DFT results

HSE06 run on CuScZrS4 (Imma) finished: conduction-band effective mass along the lightest axis = 0.24 m_0, largest principal electron effective mass = 0.36 m_0, density-of-states mass of conduction electrons = 0.29 m_0, effective conduction band density of states (300 K) = 3.9e+18 per cm³, valence-band hole effective mass = 0.66 m_0, smallest principal hole effective mass = 0.53 m_0
HSE06 run on F3 Pd1 (No. 150) finished: conduction-band effective mass along the lightest axis = 0.74 m_0, largest principal electron effective mass = 1.1 m_0, density-of-states mass of conduction electrons = 1.7 m_0, effective conduction band density of states (300 K) = 5.7e+19 per cm³
HSE06+SOC run on Cu2 Hg1 In2 S5 (No. 8) finished: conduction-band effective mass along the lightest axis = 0.12 m_0, largest principal electron effective mass = 0.14 m_0, density-of-states mass of conduction electrons = 0.13 m_0, effective conduction band density of states (300 K) = 1.1e+18 per cm³, valence-band hole effective mass = 0.70 m_0, smallest principal hole effective mass = 0.29 m_0
HSE06+SOC run on Ag1 Cu1 O2 (No. 12) finished: conduction-band effective mass along the lightest axis = 0.72 m_0, largest principal electron effective mass = 5.9 m_0, density-of-states mass of conduction electrons = 3.1 m_0, effective conduction band density of states (300 K) = 1.4e+20 per cm³, valence-band hole effective mass = 1.2 m_0, smallest principal hole effective mass = 0.56 m_0
HSE06+SOC run on Ba1 Pd1 S3 Zr1 (No. 11) finished: conduction-band effective mass along the lightest axis = 0.31 m_0, largest principal electron effective mass = 1.0 m_0, density-of-states mass of conduction electrons = 0.50 m_0, effective conduction band density of states (300 K) = 9e+18 per cm³, valence-band hole effective mass = 1.1 m_0, smallest principal hole effective mass = 0.46 m_0
HSE06 run on Ir2 Mg1 O6 (No. 136) finished: conduction-band effective mass along the lightest axis = 1.0 m_0, density-of-states mass of conduction electrons = 4.0 m_0, effective conduction band density of states (300 K) = 2e+20 per cm³, valence-band hole effective mass = 2.8 m_0, smallest principal hole effective mass = 2.0 m_0, maximum hole effective mass over all directions = 13 m_0
HSE06 run on Mo1 Nb9 O25 (No. 5) finished: conduction-band effective mass along the lightest axis = 0.44 m_0, largest principal electron effective mass = 1.4 m_0, density-of-states mass of conduction electrons = 0.58 m_0, effective conduction band density of states (300 K) = 1.1e+19 per cm³, valence-band hole effective mass = 13 m_0, smallest principal hole effective mass = 6.0 m_0
HSE06+SOC run on stannite Cu2ZnGeSe4 finished: conduction-band effective mass along the lightest axis = 0.11 m_0, largest principal electron effective mass = 0.12 m_0, density-of-states mass of conduction electrons = 0.10 m_0, effective conduction band density of states (300 K) = 8.5e+17 per cm³, valence-band hole effective mass = 0.64 m_0, smallest principal hole effective mass = 0.60 m_0